{"formula": "RP-phase Sr2TiO4 co-doped with 1 La at the Sr site and 1 Al at the Ti site per 4 f.u.", "case": "lowest arrangement found, stress-free, space group Pmm2, the ideal Ruddlesden-Popper cell's axes a ≤ b", "xc": "PBEsol on r²SCAN+rVV10 geometries", "remark": "this method missed its lab check", "clamped-ion permittivity ε∞,a": 4.91, "bb component of the electronic dielectric tensor": 4.91, "high-frequency dielectric constant along c": 4.70}
{"formula": "coherent, periodic (111) multilayer of perovskite-phase SrTiO3 and LaScO3", "case": "1 and 1 cation planes in turn, stress-free, space group Pc, pseudocubic axes a ≤ b ≤ c", "xc": "DFT (LDA)", "remark": "the same calculation in PBEsol on the r2SCAN+rVV10 structure missed its lab check", "clamped-ion permittivity ε∞,a": 5.44, "bb component of the electronic dielectric tensor": 5.49, "high-frequency dielectric constant along c": 5.49}
{"formula": "anatase-type TiO2 containing 1 interstitial H and 1 O-site N for every 8 formula units", "case": "lowest-energy arrangement identified, unstressed, Cm, a ≤ b in the ideal anatase setting", "xc": "DFT (LDA)", "remark": "the same calculation in PBEsol on the r2SCAN+rVV10 structure missed its lab check", "clamped-ion permittivity ε∞,a": 7.03, "bb component of the electronic dielectric tensor": 7.18, "high-frequency dielectric constant along c": 6.34}
{"formula": "perovskite-phase SrZrO3", "case": "(111)-oriented film under -2% biaxial strain, space group P21/c, pseudocubic setting with a ≤ b ≤ c", "xc": "DFT (LDA)", "remark": "the same calculation in PBEsol on the r2SCAN+rVV10 structure missed its lab check", "clamped-ion permittivity ε∞,a": 4.65, "bb component of the electronic dielectric tensor": 4.68, "high-frequency dielectric constant along c": 4.68}
{"formula": "anatase TiO2 with 1 Er for Ti and 1 Ta for Ti in 8 formula units", "case": "lowest arrangement found, stress-free, space group P1, the ideal anatase cell's axes a ≤ b", "xc": "r²SCAN+rVV10", "remark": "not checked against measurements; from finite fields, so perhaps 2-3% low", "clamped-ion permittivity ε∞,a": 5.55, "bb component of the electronic dielectric tensor": 5.41, "high-frequency dielectric constant along c": 5.02}
{"formula": "superlattice of alternating rutile TiO2 and HfO2 layers in the (100) orientation", "case": "(m, n) = (3, 1) cation planes, stress σ = 0, SG P2, ideal rutile basis", "xc": "DFT (LDA)", "remark": "the same calculation in PBEsol on the r2SCAN+rVV10 structure missed its lab check", "clamped-ion permittivity ε∞,a": 6.57, "bb component of the electronic dielectric tensor": 6.65, "high-frequency dielectric constant along c": 7.53}
{"formula": "TiO2 with a rutile-type crystal structure", "case": "(101) film strained 25% of the way to the lattice of MoO2, space group P1, the ideal rutile cell's axes", "xc": "PBEsol on r²SCAN+rVV10 geometries", "remark": "this method missed its lab check; its symmetry isn't settled", "clamped-ion permittivity ε∞,a": 7.18, "bb component of the electronic dielectric tensor": 7.27, "high-frequency dielectric constant along c": 8.83}
{"formula": "perovskite-phase SmScO3", "case": "Pnma structure fully optimized at 0 GPa, pseudocubic axes chosen so that a ≤ b ≤ c", "xc": "PBEsol on r²SCAN+rVV10 geometries", "remark": "this method missed its lab check", "clamped-ion permittivity ε∞,a": 4.73, "bb component of the electronic dielectric tensor": 4.98, "high-frequency dielectric constant along c": 4.98}